Ti2Li (I4/mmm, #139), constrained to the Ti2Ag lattice by rVV10 -> calculated band gap 0.00 eV
TaVIn (Imma) by DFT (PBEsol) -> lowest optical phonon at the zone centre (negative if imaginary) 35.50 cm⁻¹